Crystal; System; Functional; Remark; Core-level Ni 2p3/2 binding-energy shift (relative to the substrate's own line) [eV]
pristine NiSi(010) in the Pnma setting with b as the smallest lattice parameter; "surface Ni atom (bonded to H and 5 Si, and to Si of the adsorbate; 0.2 Å above the adsorbate-free surface's top heavy atom) beside intact adsorbed SiH3(NEt2), θ = 0.89 nm⁻²"; RPBE ΔSCF on r2SCAN+rVV10 geometries; "its lab check passed, but had no case like this; the thin slab distorts; the surface is metastable, as it has a lower form"; -0.42